DFT results

hybrid DFT (HSE06) gives LaAgPt₂Al₂ (Cccm, orthorhombic) (remark: doubtful: the cell and its end members may not have kept one structure) an energy of mixing from LaAg3Al2 and LaPt3Al2 in the P6/mmm structure of 27.74 meV/atom.